{"formula": "the gas-phase ion-pair formation e⁻ + BMe2(NCO) → BMe2⁺ + NCO⁻ + e⁻", "xc": "B2GP-PLYP-D3(BJ)//ωB97X-D3(BJ)", "remark": "not checked against measurements", "minimum energy thermochemically required for the reaction at 0 K [eV]": 8.33}
{"formula": "gaseous Al(iPr)", "case": "name: isopropylaluminium", "xc": "B2GP-PLYP-D3(BJ)//ωB97X-D3(BJ)", "vertical ionization potential [eV]": 7.30, "adiabatic ionization energy (AIE) [eV]": 7.13}
{"formula": "the gas-phase dissociative ionization e⁻ + YCl2(OMe) → YCl2⁺ + OCH3 + 2 e⁻", "xc": "CCSD(T)//ωB97X-D3(BJ)", "remark": "not checked against measurements", "minimum energy thermochemically required for the reaction at 0 K [eV]": 11.80}
{"formula": "amorphous indium-zinc oxide (1:1 In:Zn)", "case": "O atom (bonded to 1 In and 3 Zn; 3.00 Å from the defect) at an O vacancy (charge 0; the missing O was bonded to 1 In and 3 Zn; nearest metals Zn at 1.5 Å, Zn at 1.7 Å, Zn at 1.7 Å, Zn at 2.7 Å and In at 3.0 Å)", "xc": "HSE06 on r2SCAN geometries", "remark": "such values missed their lab check; a learned potential made the glass; it may ionize in a larger cell; includes a lasting rearrangement of the glass", "¹⁷O quadrupolar coupling constant C_Q [MHz]": 2.40}
{"formula": "amorphous InGaZnO4 (cooled at 3 K/ps)", "case": "H atom (neighbours Zn at 1.77 Å (which has 4 O), Ga at 2.09 Å (4 O); nearest O at 2.22 and 2.26 Å) with the most spin in its sphere at interstitial H (charge 0; as H on metal; nearest metals Zn at 1.8 Å, Ga at 2.1 Å, Ga at 2.4 Å, Ga at 2.6 Å and Ga at 3.3 Å)", "xc": "HSE06 on r2SCAN geometries", "remark": "a learned potential made the glass; the structure isn't a minimum in HSE06; this form is never the stable one in HSE06", "spin-up minus spin-down s-electron count in the atomic PAW sphere [electrons]": 0.271}
{"formula": "Ti-N bond breaking by aqueous HCl etchant on surface-oxidized Ti nitride (surface cluster model Ti(OH)3-NH2)", "case": "route starting with metal binding of the new group, in 1 M pre-associated etchant with 3 extra explicit solvent waters", "xc": "r2SCAN-D4/SMD//B3LYP-D4", "remark": "this method missed its lab check; includes the metal's uptake of water; the metal may hold too few waters", "product-complex free energy at 25 °C, referenced to the free reactants [kJ mol⁻¹]": -48.1}
{"formula": "gaseous TiCl4", "case": "name: titanium tetrachloride", "xc": "CCSD(T)//ωB97X-D3(BJ)", "remark": "not checked against measurements; a large triples correction", "E(neutral) − E(anion) with both at the neutral equilibrium geometry [eV]": 2.20, "adiabatic EA [eV]": 2.73, "vertical detachment energy (VDE) of the anion [eV]": 3.16}
{"formula": "wurtzite AlN", "case": "aluminum-site indium (In_Al), charge state 0, defect concentration 1×10²⁰ cm⁻³, T = 300 K, within the RTA", "xc": "HSE06 (partly with r2SCAN force constants) + T-matrix and Boltzmann transport", "remark": "the same calculation in r2SCAN missed its lab check", "phonon frequency at 50% cumulative lattice thermal conductivity [THz]": 6.4, "phonon mean free path at 50% cumulative thermal conductivity [nm]": 66}